Computed values

Fe$_2$Pt$_3$Al (P4/mmm), neutral iron vacancy defect (Vac$_\text{Fe}$)
functional: DFT-r2SCAN
ΔM$_{tot}$ per vacancy: 2.8 Bohr magnetons

perovskite GdGaO$_3$, neutral oxygen vacancy defect (Vac$_\text{O}$)
functional: DFT-r2SCAN
ΔM$_{tot}$ per vacancy: 0.00 Bohr magnetons